{"formula": "ScInN2", "sg": "I41/amd", "case": "+0.75% biaxial strain in the (001) plane", "xc": "PBEsol on HSE06 bands with spin–orbit coupling", "remark": "doubtful", "μ_p at 300 K (isotropic average) [cm²/(V s)]": 91.34, "hole mobility at 300 K averaged over directions in the strained plane [cm²/(V s)]": 135.3, "hole mobility perpendicular to the strained plane at 300 K [cm²/(V s)]": 3.324}
{"formula": "GeSi₅", "sg": "P3m1, no. 156", "case": "(0001) in-plane biaxial strain of -1.5%", "xc": "PBEsol on HSE06 bands with spin–orbit coupling", "μ_p at 300 K (isotropic average) [cm²/(V s)]": 1705, "hole mobility at 300 K averaged over directions in the strained plane [cm²/(V s)]": 2281, "hole mobility perpendicular to the strained plane at 300 K [cm²/(V s)]": 552.9}
{"formula": "ordered Sn₀.₅Ge₀.₂₅Si₀.₂₅", "sg": "P4̄m2, no. 115", "xc": "PBEsol on HSE06 bands with spin–orbit coupling", "remark": "doubtful", "μ_p at 300 K (isotropic average) [cm²/(V s)]": 1590, "c-axis hole mobility at 300 K [cm²/(V s)]": 1756}
{"formula": "ordered Ga₀.₅Al₀.₅N", "sg": "P4̄m2, no. 115", "xc": "PBEsol on HSE06 bands with spin–orbit coupling", "remark": "doubtful", "μ_p at 300 K (isotropic average) [cm²/(V s)]": 48.92, "basal-plane μ_p at 300 K [cm²/(V s)]": 55.69, "c-axis hole mobility at 300 K [cm²/(V s)]": 35.38, "hole mobility at 300 K averaged over directions in the strained plane [cm²/(V s)]": 55.69, "hole mobility perpendicular to the strained plane at 300 K [cm²/(V s)]": 35.38, "expt.": "Ga0.5Al0.5N (alloy, wurtzite, P63mc): hole mobility 2.7 cm²/(V s) (film, 2.2e+17 carriers per cm³, p-type, Mg-doped, on AlN/sapphire template)"}
{"formula": "NaS₂Sc", "sg": "P3̄m1, no. 164", "xc": "PBEsol on HSE06 bands with spin–orbit coupling", "μ_p at 300 K (isotropic average) [cm²/(V s)]": 31.56, "basal-plane μ_p at 300 K [cm²/(V s)]": 44.84, "c-axis hole mobility at 300 K [cm²/(V s)]": 5.002}
{"formula": "MgAl2GeN4", "sg": "I-42m", "case": "+1.5% biaxial strain in the (100) plane", "xc": "PBEsol on HSE06 bands with spin–orbit coupling", "remark": "doubtful", "μ_p at 300 K (isotropic average) [cm²/(V s)]": 33.96, "hole mobility at 300 K averaged over directions in the strained plane [cm²/(V s)]": 26.95, "hole mobility perpendicular to the strained plane at 300 K [cm²/(V s)]": 47.99}
{"formula": "NaYSe2", "sg": "P-3m1", "xc": "PBEsol on HSE06 bands with spin–orbit coupling", "μ_p at 300 K (isotropic average) [cm²/(V s)]": 32.49, "basal-plane μ_p at 300 K [cm²/(V s)]": 45.15, "c-axis hole mobility at 300 K [cm²/(V s)]": 7.174}
{"formula": "AgGeP", "sg": "R3m, no. 160", "xc": "PBEsol on HSE06 bands with spin–orbit coupling", "μ_p at 300 K (isotropic average) [cm²/(V s)]": 437.0, "basal-plane μ_p at 300 K [cm²/(V s)]": 595.6, "c-axis hole mobility at 300 K [cm²/(V s)]": 119.8}
{"formula": "GeOs", "sg": "P2₁3, no. 198", "xc": "PBEsol on HSE06 bands with spin–orbit coupling", "μ_p at 300 K (isotropic average) [cm²/(V s)]": 81.53}
{"formula": "3R-MoTe₂", "case": "(0001) in-plane biaxial strain of +1.5%", "xc": "PBEsol on HSE06 bands with spin–orbit coupling", "μ_p at 300 K (isotropic average) [cm²/(V s)]": 68.07, "hole mobility at 300 K averaged over directions in the strained plane [cm²/(V s)]": 87.69}
{"formula": "PSi", "sg": "R3̄m, no. 166", "xc": "PBEsol on HSE06 bands with spin–orbit coupling", "remark": "doubtful", "μ_p at 300 K (isotropic average) [cm²/(V s)]": 362.6, "basal-plane μ_p at 300 K [cm²/(V s)]": 153.3, "c-axis hole mobility at 300 K [cm²/(V s)]": 781.1, "hole mobility at 300 K averaged over directions in the strained plane [cm²/(V s)]": 153.3, "hole mobility perpendicular to the strained plane at 300 K [cm²/(V s)]": 781.1}
{"formula": "MgSnN2", "sg": "I-42d", "case": "-1% uniaxial strain along [100]", "xc": "PBEsol on HSE06 bands with spin–orbit coupling", "remark": "doubtful", "μ_p at 300 K (isotropic average) [cm²/(V s)]": 30.32, "μ_h along the stress axis at 300 K [cm²/(V s)]": 32.52, "μ_p (⊥ stress, avg., 300 K) [cm²/(V s)]": 29.21}
{"formula": "C₃Si₂Ti", "sg": "P3m1, no. 156", "case": "-1% uniaxial strain parallel to [0001]", "xc": "PBEsol on HSE06 bands with spin–orbit coupling", "μ_p at 300 K (isotropic average) [cm²/(V s)]": 105.2, "μ_h along the stress axis at 300 K [cm²/(V s)]": 58.98, "μ_p (⊥ stress, avg., 300 K) [cm²/(V s)]": 128.3}
{"formula": "HfTiS4", "sg": "P-3m1", "case": "+3.6% biaxial strain in the (0001) plane", "xc": "PBEsol on HSE06 bands with spin–orbit coupling", "μ_p at 300 K (isotropic average) [cm²/(V s)]": 25.24, "hole mobility perpendicular to the strained plane at 300 K [cm²/(V s)]": 49.96}